Simulation summary

Compound, Space group, Functional, Calculated band-gap energy [eV]
YAuO2, P6_3/mmc, hybrid DFT (HSE06), 3.6